- potassium lanthanum sulfide (KLaS2) [R-3m, no. 166], (11-20) face, film thickness 10.6 Å: r2SCAN+D3(BJ)-ATM ionization potential 4.48 eV